DFT results

Crystal, System, Functional, Remark, Mean length of the stretching bonds [Å]
(101)-oriented α-cristobalite SiO2 with 2.4 O–TMS and 2.4 OH surface groups per 100 Å², "band of the antisymmetric C-H stretch of CH3 bonded to Si (5 modes per cell) at the reacting site after the step O-H* + HfCl4 → O-HfCl3* + HCl, computational cell 1.6 nm² in area", rev-vdW-DF2, one of several forms of this termination; the product may have lower forms, 1.101
amorphous Si3N4 with 4.3 F and 4.3 NH per nm², "band of the N-H stretch of hydrogen-bonded NH bonded to two Si (2 modes per cell), 1.2 nm² cell", DFT (PBEsol), "one small patch, and a learned potential made the glass", 1.025